{"compound": "Ru(acac)2(CO)2* → Ru(acac)(CO)2* + acac* on Ru(10-15)/Si (5.9 Si per nm²)", "system": "1.69 nm² cell, acac: acetylacetonate", "method": "RPBE//rev-vdW-DF2", "remark": "DFT didn't follow the whole path; the reactant is unbound in this method, so this means little", "activation barrier relative to the adsorbed reactant [eV]": 0.66}